DFT results

interstitial H in a non-crystalline Ga-Sn-Zn mixed oxide (Ga:Sn:Zn = 1:2:4 by moles of metal), site mean by DD-PBE0 + transition-state theory with r2SCAN prefactors (remark: a learned potential made the glass; not checked against measurements) => log10 of the lowest-barrier hop's rate per second (charge -1, H moves among the metals, at 100 °C) 2.3, log10 of the lowest-barrier hop's rate per second (charge -1, H moves among the metals, at 250 °C) 5.5, log10 of the lowest-barrier hop's rate per second (charge -1, H moves among the metals, at 400 °C) 7.3
molecular N$_{2}$ interstitial defect in amorphous InGaO (In/Ga = 3/1), average over sites adjacent to voids by HISS + transition-state theory with r2SCAN prefactors (remark: a learned potential made the glass; not checked against measurements; a lower hop is often missed; one hop doesn't show how mobile it is) => log10 of the lowest-barrier hop's rate per second (charge 0, N2 moves to another place, at 100 °C) -12.7, log10 of the lowest-barrier hop's rate per second (charge 0, N2 moves to another place, at 250 °C) -5.5, log10 of the lowest-barrier hop's rate per second (charge 0, N2 moves to another place, at 400 °C) -1.5
an O vacancy in amorphous In-Ga-Zn oxide (In:Ga:Zn = 2:1:3), mean over sites by HISS + transition-state theory with r2SCAN prefactors (remark: a learned potential made the glass; not checked against measurements) => log10 of the lowest-barrier hop's rate per second (charge +2, the vacancy moves, at 100 °C) 3.9, log10 of the lowest-barrier hop's rate per second (charge +2, the vacancy moves, at 250 °C) 6.5
interstitial Cl in amorphous In-Ga-Zn oxide (In:Ga:Zn = 2:1:1), mean over sites by DD-PBE0 + transition-state theory with r2SCAN prefactors (remark: a learned potential made the glass; not checked against measurements; a lower hop is often missed; one hop doesn't show how mobile it is) => log10 of the lowest-barrier hop's rate per second (charge -1, Cl moves to another place, at 100 °C) -8.8, log10 of the lowest-barrier hop's rate per second (charge -1, Cl moves to another place, at 250 °C) -2.4, log10 of the lowest-barrier hop's rate per second (charge -1, Cl moves to another place, at 400 °C) 1.1
interstitial F in a non-crystalline In-Ga-Zn mixed oxide (In:Ga:Zn = 1:2:1 by moles of metal), site mean by HSE06 + transition-state theory with r2SCAN prefactors (remark: a learned potential made the glass; not checked against measurements; a lower hop is often missed; one hop doesn't show how mobile it is) => log10 of the lowest-barrier hop's rate per second (charge -1, F moves to another place, at 100 °C) 0.3, log10 of the lowest-barrier hop's rate per second (charge -1, F moves to another place, at 250 °C) 3.9, log10 of the lowest-barrier hop's rate per second (charge -1, F moves to another place, at 400 °C) 5.9
interstitial F in amorphous InGaZnO$_{4}$ (cooling rate of 270 × 10¹² K/s), site mean by HSE06 + transition-state theory with r2SCAN prefactors (remark: a learned potential made the glass; not checked against measurements; a lower hop is often missed; one hop doesn't show how mobile it is) => log10 of the lowest-barrier hop's rate per second (charge -1, F moves to another place, at 100 °C) 0.1, log10 of the lowest-barrier hop's rate per second (charge -1, F moves to another place, at 250 °C) 3.8, log10 of the lowest-barrier hop's rate per second (charge -1, F moves to another place, at 400 °C) 5.8
interstitial O in a non-crystalline In-Ga-Zn mixed oxide (In:Ga:Zn = 5:1:3 by moles of metal), site mean by HSE06 + transition-state theory with r2SCAN prefactors (remark: a learned potential made the glass; not checked against measurements; it may sooner change its charge at most sites; a lower hop is often missed) => log10 of the lowest-barrier hop's rate per second (charge -2, the spare oxide ion moves on, at 100 °C) 0.5, log10 of the lowest-barrier hop's rate per second (charge -2, the spare oxide ion moves on, at 250 °C) 4.3, log10 of the lowest-barrier hop's rate per second (charge -2, the spare oxide ion moves on, at 400 °C) 6.4
amorphous gallium zinc oxide (Ga:Zn = 2:1 in atomic ratio) with interstitial oxygen, site mean by HSE06 (relaxed in HSE06) + transition-state theory with r2SCAN prefactors (remark: a learned potential made the glass; not checked against measurements; a lower hop is often missed) => log10 of the lowest-barrier hop's rate per second (charge -2, the spare oxide ion moves on, at 100 °C) 0.1, log10 of the lowest-barrier hop's rate per second (charge -2, the spare oxide ion moves on, at 250 °C) 3.8, log10 of the lowest-barrier hop's rate per second (charge -2, the spare oxide ion moves on, at 400 °C) 5.9
interstitial O in amorphous In-Zn oxide (In:Zn = 1:5), mean over sites by DD-PBE0 + transition-state theory with r2SCAN prefactors (remark: a learned potential made the glass; not checked against measurements; it may sooner change its charge at most sites; a lower hop is often missed) => log10 of the lowest-barrier hop's rate per second (charge -2, the spare oxide ion moves on, at 100 °C) -2.6, log10 of the lowest-barrier hop's rate per second (charge -2, the spare oxide ion moves on, at 250 °C) 1.9, log10 of the lowest-barrier hop's rate per second (charge -2, the spare oxide ion moves on, at 400 °C) 4.3
an O vacancy in amorphous In2O3 (in cells of 150 atoms), mean over sites by HSE06 (relaxed in HSE06) + transition-state theory with r2SCAN prefactors (remark: a learned potential made the glass; not checked against measurements; leaves out hops that are too fast for the theory, which lowers the mean) => log10 of the lowest-barrier hop's rate per second (charge +2, the vacancy moves, at 100 °C) 4.1, log10 of the lowest-barrier hop's rate per second (charge +2, the vacancy moves, at 250 °C) 6.6, log10 of the lowest-barrier hop's rate per second (charge +2, the vacancy moves, at 400 °C) 8.0
O-site vacancy in 2:1 In:Ga amorphous oxide (cation atomic ratio), site mean by DD-PBE0 + transition-state theory with r2SCAN prefactors (remark: a learned potential made the glass; not checked against measurements; only 16 of 32 sites gave a value; in r2SCAN it would probably ionise first at most sites; a larger cell would probably lower r2SCAN's barrier at most sites; leaves out hops that are too fast for the theory, which lowers the mean) => log10 of the lowest-barrier hop's rate per second (charge 0, the vacancy moves, at 400 °C) -2.0
an interstitial N2 molecule in amorphous In-Ga-Zn oxide (In:Ga:Zn = 4:1:1), mean over sites beside voids by HSE06 (relaxed in HSE06) + transition-state theory with r2SCAN prefactors (remark: a learned potential made the glass; not checked against measurements; a lower hop is often missed; one hop doesn't show how mobile it is) => log10 of the lowest-barrier hop's rate per second (charge 0, N2 moves to another place, at 100 °C) -13.5, log10 of the lowest-barrier hop's rate per second (charge 0, N2 moves to another place, at 250 °C) -6.1, log10 of the lowest-barrier hop's rate per second (charge 0, N2 moves to another place, at 400 °C) -1.9
H_O (one H on an O site) in amorphous In-Hf-Zn oxide with In:Hf:Zn = 3:1:2, site mean by HSE06 + transition-state theory with r2SCAN prefactors (remark: a learned potential made the glass; not checked against measurements) => log10 of the lowest-barrier hop's rate per second (charge +1, from H on metal to a hydroxyl, at 100 °C) -4.1, log10 of the lowest-barrier hop's rate per second (charge +1, from H on metal to a hydroxyl, at 250 °C) 0.9, log10 of the lowest-barrier hop's rate per second (charge +1, from H on metal to a hydroxyl, at 400 °C) 3.7
amorphous indium yttrium oxide (In:Y = 5:1 in atomic ratio) with interstitial hydrogen, site mean by DD-PBE0 + transition-state theory with r2SCAN prefactors (remark: a learned potential made the glass; not checked against measurements; leaves out hops that are too fast for the theory, which lowers the mean) => log10 of the lowest-barrier hop's rate per second (charge +1, the proton moves to another O, at 400 °C) 8.1
O vacancy holding one H in amorphous In-Sb oxide (In:Sb = 5:1), site mean by HISS + transition-state theory with r2SCAN prefactors (remark: a learned potential made the glass; not checked against measurements; in r2SCAN it would probably ionise first at some sites) => log10 of the lowest-barrier hop's rate per second (charge +1, from H on metal to a hydroxyl, at 100 °C) -1.0, log10 of the lowest-barrier hop's rate per second (charge +1, from H on metal to a hydroxyl, at 250 °C) 3.0, log10 of the lowest-barrier hop's rate per second (charge +1, from H on metal to a hydroxyl, at 400 °C) 5.3
amorphous indium gallium oxide (In:Ga = 1:2 in atomic ratio) with interstitial oxygen, site mean by r2SCAN + transition-state theory (remark: a learned potential made the glass; not checked against measurements; it may sooner change its charge at some sites; a lower hop is often missed) => log10 of the lowest-barrier hop's rate per second (charge -2, the spare oxide ion moves on, at 100 °C) -0.5, log10 of the lowest-barrier hop's rate per second (charge -2, the spare oxide ion moves on, at 250 °C) 3.4, log10 of the lowest-barrier hop's rate per second (charge -2, the spare oxide ion moves on, at 400 °C) 5.6
amorphous gallium tin oxide (Ga:Sn = 1:1 in atomic ratio) with interstitial hydrogen, site mean by r2SCAN + transition-state theory (remark: a learned potential made the glass; not checked against measurements) => log10 of the lowest-barrier hop's rate per second (charge +1, the proton moves to another O, at 100 °C) 5.6, log10 of the lowest-barrier hop's rate per second (charge +1, the proton moves to another O, at 250 °C) 7.7, log10 of the lowest-barrier hop's rate per second (charge +1, the proton moves to another O, at 400 °C) 8.9
one F atom replacing one O atom in amorphous In-Ga-Zn oxide (In:Ga:Zn atomic ratio 4:2:3), site mean by DD-PBE0 + transition-state theory with r2SCAN prefactors (remark: a learned potential made the glass; not checked against measurements; a lower hop is often missed; one hop doesn't show how mobile it is) => log10 of the lowest-barrier hop's rate per second (charge +1, F moves to another place, at 100 °C) -9.4, log10 of the lowest-barrier hop's rate per second (charge +1, F moves to another place, at 250 °C) -2.9, log10 of the lowest-barrier hop's rate per second (charge +1, F moves to another place, at 400 °C) 0.7
an O vacancy holding one H in amorphous In-Sn-Zn oxide (In:Sn:Zn = 4:1:1), mean over sites by HISS + transition-state theory with r2SCAN prefactors (remark: a learned potential made the glass; not checked against measurements; in r2SCAN it would probably ionise first at some sites) => log10 of the lowest-barrier hop's rate per second (charge +1, H moves among the metals, at 100 °C) -8.4, log10 of the lowest-barrier hop's rate per second (charge +1, H moves among the metals, at 250 °C) -2.2, log10 of the lowest-barrier hop's rate per second (charge +1, H moves among the metals, at 400 °C) 1.2
interstitial F in a non-crystalline In-Ga-Zn mixed oxide (In:Ga:Zn = 2:3:1 by moles of metal), site mean by HISS + transition-state theory with r2SCAN prefactors (remark: a learned potential made the glass; not checked against measurements; a lower hop is often missed; one hop doesn't show how mobile it is) => log10 of the lowest-barrier hop's rate per second (charge -1, F moves to another place, at 100 °C) -2.5, log10 of the lowest-barrier hop's rate per second (charge -1, F moves to another place, at 250 °C) 1.9, log10 of the lowest-barrier hop's rate per second (charge -1, F moves to another place, at 400 °C) 4.3